Simulation summary

When LaZr₂N₃ (space group I4/mmm) is calculated with MACE-MPA-0 (machine-learned potential), the c44 is 86.56 GPa, the VRH Poisson's ratio is 0.268, the polycrystalline longitudinal elastic wave velocity vl is 6.550 km/s, the transverse acoustic velocity vT in polycrystalline form is 3.686 km/s and the Debye temperature from elastic constants is 503.8 K.
When YPSe4 (space group P-1) (at 0.5 GPa) is calculated with rVV10, the atomic volume is 26.7 Å³ per atom.
When FrIrF₆ (space group R3̄) is calculated with rev-vdW-DF2, the total magnetic moment per atom is 0.25 Bohr magnetons per atom.
When TaNi₅ (space group P6̄2m) is calculated with DFT-PBEsol, the c33 is 409.0 GPa, the c44 is 79.84 GPa, the VRH Poisson's ratio is 0.343, the polycrystalline longitudinal elastic wave velocity vl is 5.546 km/s, the transverse acoustic velocity vT in polycrystalline form is 2.713 km/s and the Debye temperature from elastic constants is 403.2 K.
We ran DFT-PBEsol on Ti₃WPd₂ (space group Cmmm) (at 4.5 GPa) and found that its lowest optical-branch frequency at the BZ center (negative for an imaginary mode) is 105.3 1/cm.
We ran WC on Nb₃CoAl₃Si₂ (space group P6̄2m) and found that its heat of formation is -0.53 eV/atom.
When TaPt2SSe5 (space group P3m1) (-0.8% biaxial strain in the (0001) plane) is calculated with rVV10, the DOS within ~0.2 eV of EF is 0.291 states/eV per atom, the energy relative to the unstrained structure is 1.190 meV per atom and the average in-plane normal stress (+ tensile, − compressive) is -1.161 GPa.
We ran DFT-PBEsol on Si₃Ge₂Sn (space group I4̄m2) (-2.4% uniaxial strain along [001]) and found that its atomic volume is 22.7 Å³ per atom.
When FrBe₂BO₃F₂ (space group R32) (+1% biaxial strain in the (0001) plane) is calculated with DFT-PBEsol, the energy relative to the unstrained structure is 1.862 meV per atom and the average in-plane normal stress (+ tensile, − compressive) is 2.108 GPa.
When ordered In₁.₅Al₀.₅NAs (space group R3m) is calculated with r²SCAN+SOC, the computed bandgap is 0.00 eV.
When Ta₂CrTiMn₂ (space group C2/m) is calculated with PBEsol+SOC, the DOS within ~0.2 eV of EF is 0.982 states/eV per atom, the maximum site-projected spin moment is 1.017 μB and the largest absolute orbital contribution to an atom's magnetic moment is 0.007 μB.
When Y2Lu2O (space group P4/mmm) is calculated with DFT-r2SCAN, the atomic volume is 23.4 Å³ per atom.
We ran WC on SnGe₅ (space group Imm2) and found that its DOS within ~0.2 eV of EF is 0.038 states/eV per atom.
We ran SevenNet-l3i5 (machine-learned potential) on ScIr₂Ga (space group Fm3̄m) (-1% biaxial strain in the (110) plane) and found that its atomic volume is 15.3 Å³ per atom.
We ran DFT-PBEsol on ordered Hf₀.₅Zr₀.₅SnS₄ (space group C2/m) (remark: without LO-TO splitting) and found that its maximum zone-center phonon frequency (no LO-TO splitting) is 324 1/cm.
When LaLu₃S₄F₄ (space group Imm2) is calculated with DFT-HSE06 (remark: doubtful: it includes the strain energy of another functional's geometry), the ΔH_mix relative to LaSF (P63/mmc) and LuSF (P63/mmc) is 19.10 meV per atom.